Calculated properties

Formula & Symmetry & Method & Bulk modulus [GPa] \\
\hline
TaWTiC$_3$ & R3, #146 & PET-OMAD-S (machine-learned potential) & 274 \\